DFT results

We ran DFT (PBEsol) on In₆Cd₆ZnMg₃ (space group P1) and found that its mean distance from Zn to its 12 nearest neighbours is 3.105 Å.